First-principles data

Crystal  Space group  System  Theory  Remark  Result
cubic BAs  F-43m  neutral As interstitial, 54-atom cell  DFT-PBE  doubtful: the moment doesn't fit the electron count, so bands are partly filled on this k-mesh  net μ_spin per cell 0.675 μ_B; max. atomic spin moment m_s 0.163 μ_B
NaYS2  R-3m  neutral Y vacancy, 28-atom cell  DFT-r2SCAN  -  net μ_spin per cell 3.001 μ_B; max. atomic spin moment m_s 0.268 μ_B
alpha-N4Si3  -  substitutional carbon impurity at the nitrogen site (site 2 of 4), substitution level 1/16  PBE+D3  doubtful  net μ_spin per cell 0.499 μ_B; max. atomic spin moment m_s 0.182 μ_B
MgCdZn2O4  Pm  Cu substituting for Zn (site 1 of 2), 25% Cu  TPSS  -  net μ_spin per cell 1 μ_B; max. atomic spin moment m_s 0.597 μ_B
2H-Se2W  -  neutral tungsten vacancy, supercell size: 24 atoms  rev-vdW-DF2  doubtful  net μ_spin per cell 0.384 μ_B; max. atomic spin moment m_s 0.049 μ_B
trigonal GeSi2  P-3m1, trigonal  neutral silicon vacancy (next to 1 Ge and 3 Si), supercell size: 24 atoms  DFT-PBEsol  doubtful  net μ_spin per cell 0.222 μ_B; max. atomic spin moment m_s 0.036 μ_B
orthorhombic O6Sc2SrZr  Pmc2_1, orthorhombic  neutral scandium self-interstitial, supercell size: 40 atoms  DFT-PBE  -  net μ_spin per cell 1 μ_B; max. atomic spin moment m_s 0.603 μ_B
trigonal MoSe3TeW  P3m1, trigonal  substitutional antimony impurity at the tellurium site, substitution level 1/4  rev-vdW-DF2  doubtful: the moment doesn't fit the electron count, so bands are partly filled on this k-mesh  net μ_spin per cell 0.628 μ_B; max. atomic spin moment m_s 0.074 μ_B
ZrTiN2  R-3m  V substituting for Ti, 25% V  DFT-PBEsol  doubtful  net μ_spin per cell 0.953 μ_B
tetragonal Cd2SSe  P-4m2, tetragonal  substitutional arsenic impurity at the selenium site (site 2 of 2), substitution level 1/6  PW91  doubtful  net μ_spin per cell 0.333 μ_B; max. atomic spin moment m_s 0.151 μ_B
ZnGeN2  R-3m  neutral Zn vacancy, 28-atom cell  DFT-PBEsol  doubtful: the moment doesn't fit the electron count, so bands are partly filled on this k-mesh  net μ_spin per cell 0.658 μ_B; max. atomic spin moment m_s 0.040 μ_B
hexagonal Mn3Sn  P6_3/mmc, hexagonal  substitutional gallium impurity at the tin site, substitution level 1/6  DFT-PBE  -  net μ_spin per cell 29.94 μ_B; max. atomic spin moment m_s 1.715 μ_B
In4Ga3AlN8  P3m1  Zn substituting for In (site 2 of 4), 1 in 12  DFT (LDA)  doubtful  net μ_spin per cell 0.000 μ_B; max. atomic spin moment m_s 0.000 μ_B
trigonal Hf2S3Se  P3m1, trigonal  neutral selenium vacancy, supercell size: 24 atoms  AM05  doubtful  net μ_spin per cell 0.261 μ_B; max. atomic spin moment m_s 0.033 μ_B
tetragonal MgO2Zn  P-4m2, tetragonal  neutral zinc vacancy, supercell size: 32 atoms  optB88-vdW  -  net μ_spin per cell 2 μ_B; max. atomic spin moment m_s 0.324 μ_B
InGa2N3  P63mc  neutral Ga vacancy (site 1 of 2), 36-atom cell  DFT-PBE  doubtful: the moment doesn't fit the electron count, so bands are partly filled on this k-mesh  net μ_spin per cell 2.747 μ_B; max. atomic spin moment m_s 0.475 μ_B
ferroelectric LiNbO3  R3c, rhombohedral  substitutional molybdenum impurity at the niobium site, substitution level 1/8  DFT-PBE  -  net μ_spin per cell 1 μ_B; max. atomic spin moment m_s 0.578 μ_B
tetragonal AsIn2P  P-4m2, tetragonal  neutral indium vacancy, supercell size: 32 atoms  DFT-PBEsol  doubtful: the moment doesn't fit the electron count, so bands are partly filled on this k-mesh  net μ_spin per cell 1.879 μ_B; max. atomic spin moment m_s 0.311 μ_B
tetragonal GaInN2  P-4m2, tetragonal  neutral indium vacancy, supercell size: 32 atoms  PBE+D3(BJ)  -  net μ_spin per cell 3 μ_B; max. atomic spin moment m_s 0.684 μ_B
hexagonal MoTe8W3  P-6m2, hexagonal  substitutional arsenic impurity at the tellurium site (site 1 of 4), 12.5% As doping  DFT-r2SCAN  doubtful: the cells may differ in a second way, such as a distortion that only some of them made, so their differences needn't come from the stated change  net μ_spin per cell 0.406 μ_B; max. atomic spin moment m_s 0.201 μ_B
trigonal F6K2Pt  P-3, trigonal  neutral potassium vacancy, supercell size: 27 atoms  DFT-PBEsol  -  net μ_spin per cell 1 μ_B; max. atomic spin moment m_s 0.176 μ_B
orthorhombic LiMnO4Rh  Imma, orthorhombic  neutral manganese vacancy, supercell size: 28 atoms  DFT-PBEsol  -  net μ_spin per cell 9 μ_B; max. atomic spin moment m_s 2.773 μ_B
monoclinic In2N7Sc5  C2/m, monoclinic  neutral scandium vacancy (site 1 of 3), supercell size: 28 atoms  DFT-PBEsol  doubtful  net μ_spin per cell 0.031 μ_B; max. atomic spin moment m_s 0.003 μ_B
hexagonal Ge3N8Si3  P-6, hexagonal  substitutional oxygen impurity at the nitrogen site (next to 3 Ge), substitution level 1/16  DFT-PBEsol  doubtful  net μ_spin per cell 0.332 μ_B; max. atomic spin moment m_s 0.034 μ_B
wurtzite GeC  P63mc  neutral H interstitial, 48-atom cell  PBE+D3(BJ)  -  net μ_spin per cell 1 μ_B; max. atomic spin moment m_s 0.163 μ_B
rhombohedral MgN2Sn  R3m, rhombohedral  neutral tin vacancy, supercell size: 64 atoms  r2SCAN+D3(BJ)-ATM  -  net μ_spin per cell 4 μ_B; max. atomic spin moment m_s 1.084 μ_B
tetragonal AsLuO4  I4_1/amd, tetragonal  neutral lutetium vacancy, supercell size: 48 atoms  DFT-PBE  -  net μ_spin per cell 3 μ_B; max. atomic spin moment m_s 0.281 μ_B
trigonal S2SeZn3  P3m1, trigonal  substitutional indium impurity at the zinc site (site 6 of 6), substitution level 1/18  DFT (LDA)  doubtful: the moment doesn't fit the electron count, so bands are partly filled on this k-mesh  net μ_spin per cell 0.867 μ_B; max. atomic spin moment m_s 0.137 μ_B
tetragonal Cr2S4Zn  I4_1/amd, tetragonal  substitutional phosphorus impurity at the sulfur site, substitution level 1/16  DFT-r2SCAN  -  net μ_spin per cell 23 μ_B; max. atomic spin moment m_s 2.771 μ_B
antifluorite Na2O  -  neutral sodium vacancy, supercell size: 48 atoms  DFT-r2SCAN  -  net μ_spin per cell 1 μ_B; max. atomic spin moment m_s 0.150 μ_B
monoclinic Ge4S2SeTe  Pm, monoclinic  neutral germanium vacancy (site 1 of 4), supercell size: 32 atoms  rVV10  doubtful: the moment doesn't fit the electron count, so bands are partly filled on this k-mesh  net μ_spin per cell 0.667 μ_B; max. atomic spin moment m_s 0.127 μ_B
Si9Ge3N16  P1  neutral N vacancy (site 8 of 16), 28-atom cell  revTPSS  -  net μ_spin per cell 1 μ_B; max. atomic spin moment m_s 0.168 μ_B